formula & space group & system & theory & remark & result \\
\hline
ordered Hf$_{0.4}$Zr$_{0.6}$N & I4/mmm & (110) facet, 9.1 Å film & HSE06 & - & calculated E$_g$ 0.00 eV \\
Zr$_8$Ga$_3$Co & P422 & - & MACE-MPA-0 (machine-learned potential) & - & V/N 19.9 Å3/atom \\
Ag$_2$ZnF$_5$ & Cmcm & (001) facet, 10.6 Å film & LDA & - & WF 7.28 eV \\
SrPt2GaAl & I-4m2 & Au substituting for Pt, 1 in 10 & r2SCAN+SOC & - & DOS within ~0.4 eV of E$_F$ 0.438 states/eV per atom \\
BaMg4Ge3 & P4/mmm & neutral Ba interstitial, 32-atom cell, from the pure elements & optB86b-vdW & doubtful: it includes the strain energy of another functional's geometry & E$_{form}$ 1.99 eV \\
Sr2Zr3O8 & C2/m & - & r2SCAN & - & G$_H$ 49.02 GPa; E$_{Hill}$ 128.8 GPa; Poisson's ratio (Hill) 0.314; isotropic aggregate V$_P$ 6.145 km/s; v$_t$ (polycrystal) 3.200 km/s; Debye characteristic temperature from elastic data 428.6 K \\
Fe$_2$CoPd$_3$ & P4/mmm & (110) facet, 5.6 Å film & PBEsol & doubtful & spin polarization P close to the Fermi level -70.41 % \\
YRhIn & P$\bar{6}$2m & (10$\bar{1}$0) facet, 12.8 Å film & PBEsol & - & WF 3.36 eV \\
Cu2Sb-type MnAlGe & - & substitutional Ti on the Mn site, 1 in 8 & TM & - & DOS within ~0.4 eV of E$_F$ 0.342 states/eV per atom; spin polarization P close to the Fermi level 21.61 %; total magnetization of the cell 15.37 Bohr magnetons; highest spin moment of any atom 2.355 Bohr magnetons \\
RuRh$_4$ & I4/m & - & mBEEF & - & DOS within ~0.2 eV of E$_F$ 1.141 states/eV per atom \\
CaPt$_4$Al$_6$ & P$\bar{6}$m2 & - & TM & - & DOS within ~0.4 eV of E$_F$ 0.373 states/eV per atom \\
Ba2SrCa & P4mm & - & WC & - & DOS within ~0.2 eV of E$_F$ 1.091 states/eV per atom; avg. Fermi velocity v$_F$ 2.539 10⁵ m/s \\
Ni$_3$In$_7$ & Im$\bar{3}$m & neutral In vacancy (7-fold site), 40-atom cell & r2SCAN & - & average outward relaxation of the first-neighbor shell around the defect -0.173 Å; maximum host-atom displacement 0.553 Å \\
CoSi4 & P3121 & As substituting for Si (site 2 of 3), 1 in 24 & optPBE-vdW & - & DOS within ~0.4 eV of E$_F$ 0.221 states/eV per atom \\
La$_4$CoTe$_2$ & I4/mmm & - & PBEsol & - & bulk modulus K 59 GPa \\
Sc$_{15}$Mo$_3$N$_{16}$F$_2$ & P$\bar{1}$ & close pair & r2SCAN & - & d$_{min}$(F–F) 3.043 Å \\